Task: estimate the DFT (r2SCAN) result for Cs5Zr2Br2F11 (No. 12) (metal: Ca, role: anode).
Answer: mean Ca half-cell voltage on discharge to 0.05 V 0.90 V, gravimetric Ca capacity (0.05 V lower cut-off) 242 mAh/g and relative volume change upon reaction with calcium down to 0.05 V 46 %